Crystal; Case; Method; Remark; ε(+1/0) − E_VBM for the lowest-energy orientation under [110] uniaxial stress at +1% strain [eV]
β-silicon carbide; Co(Si), most favourable atomic arrangement for each defect charge; HSE06; "it may have changed its form; not checked against measurements"; 0.865